Calculated properties

With DFT-LDA, we obtain for LiNaTe in No. 62 an energy of formation of -1.0 eV per atom. With optB88-vdW, we obtain for HfZr2S2TeSe3 in Cm (remark: doubtful: it includes the strain energy of another functional's geometry) an energy of formation of -1.5 eV per atom. With HSE06 hybrid DFT, we obtain for PtCoIr2 in No. 99 (remark: doubtful: it includes the strain energy of another functional's geometry) an energy of formation of -0.1 eV per atom. With HSE06 hybrid DFT, we obtain for Cu4ScLa in No. 191 (remark: doubtful: it includes the strain energy of another functional's geometry) an energy of formation of -0.2 eV per atom. Calculations on PtLa2Si2 in No. 12 with SevenNet-0 (machine-learned potential) yield an energy of formation of -1.0 eV per atom. With DFT-LDA, we obtain for BeCu in Pm-3m (remark: doubtful: it includes the strain energy of another functional's geometry) an energy of formation of -0.1 eV per atom. With PBEsol+D3(BJ), we obtain for Ga3PAs2 in Cc (remark: doubtful: it includes the strain energy of another functional's geometry) an energy of formation of -0.3 eV per atom. Calculations on a 2D sheet of Ge2PtS2Te2 in No. 12 (layer count 1) with r²SCAN+D3(BJ) yield an energy of formation of -0.3 eV per atom. With MS-B86bl, we obtain for CoZr2Ge in No. 26 (remark: doubtful: it includes the strain energy of another functional's geometry) an energy of formation of -0.6 eV per atom. Calculations on W3VO8 in No. 71 with WC (remark: doubtful: it includes the strain energy of another functional's geometry) yield an energy of formation of -2.2 eV per atom. Calculations on HfSeHBr in No. 160 with BEEF-vdW (remark: doubtful: it includes the strain energy of another functional's geometry) yield an energy of formation of -1.1 eV per atom. Calculations on ordered PtS0.5Se0.75Te0.75 in No. 6 with r2SCAN meta-GGA (remark: doubtful: it includes the strain energy of another functional's geometry) yield an energy of formation of -0.4 eV per atom. Calculations on ordered CsHgBrI1.5Cl0.5 in No. 6 with r2SCAN meta-GGA yield an energy of formation of -1.2 eV per atom. Calculations on FeCo3Ni8 in P-31m with GGA-PBEsol yield an energy of formation of 0.0 eV per atom. Calculations on WMoAgLaO8 in No. 82 with HSE06 hybrid DFT yield an energy of formation of -2.3 eV per atom. Calculations on Ga2Au3Pd3 in No. 189 with GGA-PBEsol yield an energy of formation of -0.4 eV per atom. Calculations on Au4Ag3Sn2 in C2/m with MACE-MPA-0 (machine-learned potential) yield an energy of formation of -0.1 eV per atom. Calculations on Cs2TeCl4Br2 in No. 139 with r²SCAN+SOC (remark: doubtful: it includes the strain energy of another functional's geometry) yield an energy of formation of -1.5 eV per atom. Calculations on Zn5Co6Hf in No. 65 with r2SCAN meta-GGA (remark: doubtful: it includes the strain energy of another functional's geometry) yield an energy of formation of 0.0 eV per atom. Calculations on BaRu2Ge2 in Fddd with r2SCAN meta-GGA yield an energy of formation of -0.5 eV per atom. Calculations on MoTa3 in No. 139 with HSE06 hybrid DFT (remark: doubtful: it includes the strain energy of another functional's geometry) yield an energy of formation of -0.1 eV per atom. Calculations on Ba2P in Fd-3m with PET-OMAD-S (machine-learned potential) yield an energy of formation of -0.8 eV per atom. Calculations on Al3NiCa3Si2 in No. 189 with SCAN+rVV10 (remark: doubtful: it includes the strain energy of another functional's geometry) yield an energy of formation of -0.5 eV per atom. Calculations on In2AgNi2 in No. 156 with GGA-PBEsol yield an energy of formation of -0.1 eV per atom. Calculations on RbAgO2 in Cmcm with r2SCAN meta-GGA yield an energy of formation of -0.8 eV per atom. Calculations on NbSiC2 in No. 31 with GGA-PBEsol yield an energy of formation of 0.1 eV per atom. Calculations on Co4ZrHf2Si4 in No. 71 with MACE-MPA-0 (machine-learned potential) yield an energy of formation of -0.8 eV per atom. Calculations on Ga3In4As4Sb3 in No. 160 with N12 yield an energy of formation of -0.1 eV per atom. Calculations on GaMoO3 in No. 15 with HSE06 hybrid DFT (remark: not the ground state) yield an energy of formation of -1.7 eV per atom. Calculations on Al2Ga4Te3S3 in Cm with PBEsol+D3 (remark: doubtful: it includes the strain energy of another functional's geometry) yield an energy of formation of -0.5 eV per atom. Calculations on NiNbSi in No. 129 with MACE-MPA-0 (machine-learned potential) yield an energy of formation of -0.7 eV per atom. Calculations on In3CuAgAu in No. 12 with GAM (remark: doubtful: it includes the strain energy of another functional's geometry) yield an energy of formation of 0.0 eV per atom.